| Formula | Symmetry | Case | Theory | Remark | Result |
|---|---|---|---|---|---|
| Nb₄CuSi | P4/mcc | Au substitutional on Cu, sublattice concentration 1/4 | optB86b-vdW | - | mean density of states in a window of roughly ±0.4 eV centred on E_F 0.896 states/eV per atom |
| PuI₃ | Cmcm | neutral Pu monovacancy, 24-atom simulation cell | BEEF-vdW | doubtful | mean density of states in a window of roughly ±0.4 eV centred on E_F 1.395 states/eV per atom; degree of spin polarisation around E_F 84.03 % |
| Ni₂CuAl₄ | R3m | neutral Cu antisite on the Ni site (next to 3 Al, 3 Cu and 6 Ni), 28-atom simulation cell | r2SCAN | - | mean density of states in a window of roughly ±0.4 eV centred on E_F 0.411 states/eV per atom |
| Zr₅RuSb₃ | P6₃/mcm | Si substitutional on Sb, sublattice concentration 1/12 | BEEF-vdW | - | mean density of states in a window of roughly ±0.4 eV centred on E_F 0.707 states/eV per atom |
| ScRh₄Ga₃ | Pmmm | - | PBEsol | - | mean density of states in a window of roughly ±0.4 eV centred on E_F 0.298 states/eV per atom |
| ScWF₆ | Fm3̄m | neutral W monovacancy, 32-atom simulation cell | mBEEF | - | mean density of states in a window of roughly ±0.4 eV centred on E_F 0.668 states/eV per atom |
| RuPt2 | I4/mmm | neutral Ru-on-Pt antisite, 27-atom cell | PBEsol | - | mean density of states in a window of roughly ±0.4 eV centred on E_F 1.257 states/eV per atom |
| Sr₂Pd₃P₃ | Immm | - | AM05 | - | mean density of states in a window of roughly ±0.4 eV centred on E_F 0.378 states/eV per atom |
| Ba₃Au₄ | R3̄ | - | optB88-vdW | - | mean density of states in a window of roughly ±0.4 eV centred on E_F 0.535 states/eV per atom |
| Pt3NiAl4 | P4/mmm | - | PBEsol | - | mean density of states in a window of roughly ±0.4 eV centred on E_F 0.389 states/eV per atom |
| Ta₄CoP | I422 | C substitutional on P, sublattice concentration 1/4 | r²SCAN-L | - | mean density of states in a window of roughly ±0.4 eV centred on E_F 0.684 states/eV per atom |
| LaRuRhAs2 | I-4m2 | - | HISS | - | mean density of states in a window of roughly ±0.4 eV centred on E_F 0.342 states/eV per atom |
| Al₂GaP₃ | C2/m | - | rMS-RPBEl | - | mean density of states in a window of roughly ±0.4 eV centred on E_F 0.366 states/eV per atom |
| Zr₄Sn | Imma | Y substitutional on Zr (11-fold site), Y doping level: 6.25% | HSE06 | - | mean density of states in a window of roughly ±0.4 eV centred on E_F 0.816 states/eV per atom |
| Hf₃Ta₂S₆Se₄ | Cm | - | vdW-DF-C09 | - | mean density of states in a window of roughly ±0.4 eV centred on E_F 0.329 states/eV per atom |
| LaTa₄O₁₂ | Im3̄m | Nb substitutional on Ta, sublattice concentration 1/8 | MS-B86bl | - | mean density of states in a window of roughly ±0.4 eV centred on E_F 0.381 states/eV per atom |
| Nb₂MoSe₂Te₄ | P3m1 | Bi substitutional on Te (site 3 of 4), sublattice concentration 1/16 | HSEsol | doubtful: the cells may differ in a second way, such as a distortion that only some of them made, so their differences needn't come from the stated change | mean density of states in a window of roughly ±0.4 eV centred on E_F 0.456 states/eV per atom |
| Ti3MoSi4 | Cmc21 | neutral Ti-on-Mo antisite, 32-atom cell | PBEsol | - | mean density of states in a window of roughly ±0.4 eV centred on E_F 0.540 states/eV per atom |
| Ti₂TaNbAl₁₀Hg₂ | Pmm2 | long dopant–dopant distance | r2SCAN | - | mean density of states in a window of roughly ±0.4 eV centred on E_F 0.462 states/eV per atom; energy of the pair relative to the two isolated defects -0.780 eV |
| Zr₃RhCu₂Al₃ | P31m | neutral interstitial B, 27-atom simulation cell | mTASK | - | mean density of states in a window of roughly ±0.4 eV centred on E_F 0.510 states/eV per atom |
| CaY2Ag6 | P6/mmm | - | HSE06 | - | mean density of states in a window of roughly ±0.4 eV centred on E_F 0.501 states/eV per atom |
| HfZrTi2N4 | P4/mmm | - | PBEsol | - | mean density of states in a window of roughly ±0.4 eV centred on E_F 0.423 states/eV per atom |
| Hf₄NiAl | I422 | neutral Al antisite on the Ni site, 24-atom simulation cell | PBEsol | - | mean density of states in a window of roughly ±0.4 eV centred on E_F 1.072 states/eV per atom |
| Ti₃InN | C2/m | - | r2SCAN | - | mean density of states in a window of roughly ±0.4 eV centred on E_F 0.636 states/eV per atom |
| W₂Ru₅Co | Amm2 | Zr substitutional on W (site 1 of 2), sublattice concentration 1/8 | r2SCAN | - | mean density of states in a window of roughly ±0.4 eV centred on E_F 0.980 states/eV per atom |
| Au₃Cu₂ | I4/mmm | Li substitutional on Cu, sublattice concentration 1/10 | r²SCAN+rVV10 | - | mean density of states in a window of roughly ±0.4 eV centred on E_F 0.247 states/eV per atom |
| Sc4PAsBi2 | P2/m | - | r2SCAN | - | mean density of states in a window of roughly ±0.4 eV centred on E_F 0.268 states/eV per atom |
| Zr₃Co₂Au | P4/mmm | - | PBEsol | - | mean density of states in a window of roughly ±0.4 eV centred on E_F 1.096 states/eV per atom |
| Ti₅Rh₃ | P6₃/mcm | - | optPBE-vdW | - | mean density of states in a window of roughly ±0.4 eV centred on E_F 1.234 states/eV per atom |
| Au₅AgGa₂ | I4/mcm | - | r²SCAN+SOC | - | mean density of states in a window of roughly ±0.4 eV centred on E_F 0.243 states/eV per atom |
| Ba₂LaYSe₄ | P2/m | neutral Y antisite on the Ba site (site 1 of 2), 32-atom simulation cell | N12 | - | mean density of states in a window of roughly ±0.4 eV centred on E_F 0.666 states/eV per atom |
| Ba₂ZnAl₇ | P4̄m2 | Y substitutional on Ba, sublattice concentration 1/8 | SCAN+rVV10 | - | mean density of states in a window of roughly ±0.4 eV centred on E_F 0.264 states/eV per atom |